Crystal, Case, Method, IP [eV]
CdCl2, two-dimensional structure, PBE+U, 8.04
HfNI, "two-dimensional structure, +1% in-plane biaxial strain", optB88-vdW, 5.41